V<sub>5</sub>O<sub>4</sub>F<sub>2</sub> [P-3m1] was studied in r2SCAN+rVV10, where its calculated band gap equals 1.97 eV.
Within hybrid DFT (HSE06), RbBa<sub>4</sub>Sb<sub>3</sub>O [I4/mcm] is found to have a calculated band gap of 1.55 eV.